Simulation summary

DFT (r2SCAN) run on bismuth oxide Bi16O23 [P1], non-spin-polarized finished: E_form = -1.23 eV atom⁻¹
DFT (r2SCAN) run on gamma-Ca2SiO4, (011) surface finished: specific surface energy = 1.22 J/m^2
r2SCAN+rVV10 run on MgIn9 [P4/mmm] finished: magnetic moment per atom = 0.00 μB/atom
DFT (r2SCAN) run on Ba5In3HfTa3O18 [C2/m] finished: G-modulus = 89 GPa, Young's modulus = 225 GPa
DFT (r2SCAN) run on NaAg2Mg2Ga3S8 [P2], (021) surface finished: specific surface energy = 0.46 J/m^2
r2SCAN+rVV10 run on lutetium scandium antimonide LuScSb2 [I41/amd], (100) surface finished: work function Φ = 4.26 eV
DFT (r2SCAN) run on Ge3MoTe3O2F16 [C2] finished: r2SCAN electronic dielectric constant = 3.11
r2SCAN+rVV10 run on BaAc2O4 [R-3m] finished: magnetic moment per atom = 0.00 μB/atom
DFT (r2SCAN) run on V2MnSi6 [C222] finished: G-modulus = 161 GPa, Young's modulus = 373 GPa
hybrid DFT (HSE06) run on MgAl2Te4 [P63mc] finished: calculated Eg = 1.37 eV
r2SCAN+rVV10 run on Pd(SeO3)2 [P21/c] finished: G-modulus = 25 GPa, Young's modulus = 62 GPa
DFT (r2SCAN) run on molybdenum silicide Mo5Si [P42/mmc], non-spin-polarized finished: density ρ = 9.34 g/cc, crystal binding energy relative to isolated atoms = 5.61 eV atom⁻¹, Fermi-level density of states = 0.626 per eV per atom